Within r²SCAN+U, CsCrTiF6 (space group C2) is found to have a ΔH_f of -3.27 eV atom⁻¹.
CrRu3Si2 (space group P4/mmm, tetragonal) was studied in r2SCAN, where its CIELAB lightness equals 78, its a* value equals 1, its colour coordinate b* equals 2 and its CIELAB chroma C* equals 2.
Within r2SCAN, Zr2RhPt3Si4 (space group P-4m2, tetragonal) is found to have a bare conduction-electron plasma energy E_p of 2.57 eV, a smallest principal Drude plasma energy ħω_p of 2.03 eV, a first (lowest) plasmon energy of 20.41 eV, a solar absorptance at zero transmittance of 48 %, a VLT (10 nm film) of 20 % and a spectral width of the hyperbolic regime of 0.00 eV.
Within r²SCAN+rVV10, C8H4ClN2OTl (space group P2_1/c, monoclinic) is found to have a Tl 6s electron count per atom (filled states) of 1.9, an occupied Tl 6s band center relative to the valence band maximum of -3.29 eV, a Tl 6p electron count per atom (filled states) of 0.6, an occupied Tl 6p band center relative to the valence band maximum of -3.24 eV, a C 2p electron count per atom (filled states) of 2.6 and an occupied C 2p band center relative to the valence band maximum of -4.81 eV.
Within HSE06, Li2ZrSe3 (space group C2/m, monoclinic) is found to have a calculated minimum direct band gap of 1.81 eV, a calculated E_g^SOC of 1.58 eV and a calculated minimum vertical band gap in the presence of SOC of 1.80 eV.
NiTa2F12 (space group P-1, triclinic) was studied in r²SCAN+U+rVV10 shifted to the HSE06 gap, where its RI at 589 nm (35° from the c axis) equals 1.58, its index of refraction at 589 nm along a principal axis tilted 51° from b equals 1.60 and its index of refraction at 34° to the a-axis for a wavelength of 589 nm equals 1.60.
Within r²SCAN+U, Sc2VO5 (space group Pna2_1, orthorhombic) is found to have a bulk modulus B_0 of 186 GPa.
Cs2TlCrBr6 (space group Fm-3m) was studied in r²SCAN+U+rVV10, where its energy separation to the next valence band of the same spin equals 0.33 eV.
Within r²SCAN shifted to the HSE06 gap, RbAgTcF6 (space group P-31c) is found to have a photon energy hν at the 1 per micron onset of direct absorption of 4.94 eV, a calculated energy difference ΔE (absorption onset minus band gap) of 0.73 eV, a photon energy hν at the 10 per micron onset of direct absorption of 5.29 eV, a direct-transition absorption coefficient α(589 nm) of 0.00 per μm and an ideal PCE at 0.5 μm absorber thickness (direct transitions only) of 0.0 %.
Within r²SCAN+SOC, Y2MoTe3O12 (space group Pnma, orthorhombic) is found to have a hole-band spin splitting of 0.00 meV, a spin-splitting parameter α of the valence band of 0.00 eV Å, a SOC-induced conduction-band spin splitting of 0.00 meV and a spin-splitting strength α in the conduction band of 0.00 eV Å.
La2YScS6 (space group P2_1/c, monoclinic) was studied in r2SCAN, where its electron m* (∥ b) equals 0.97 mₑ, its m_e* at 7° from the ab-plane normal equals 1.6 mₑ and its electron effective mass at 7° from the a axis equals 3.1 mₑ.
Within r2SCAN, Ta2NiRh (space group P4mm, tetragonal) is found to have a CIELAB lightness of 79, an a* value of 3, a colour coordinate b* of -4 and a CIELAB chroma C* of 5.